Compound  Case  Functional  Remark  Result
rock-salt MgO with 2 Zr for Mg and 2 Mg vacancies in 16 formula units  lowest arrangement found, stress-free, space group C2/m  HSE06 on r²SCAN+rVV10 geometries  not checked against measurements  calculated bandgap 5.57 eV
AlN:In,La (12.5 and 12.5 cat%, respectively), layered hexagonal structure with the layers fixed flat  fully relaxed, single Al36In6La6N48 SQS  DFT-LDA  the same calculation in HSE06 missed its lab check  calculated bandgap (counting any defect levels) 1.73 eV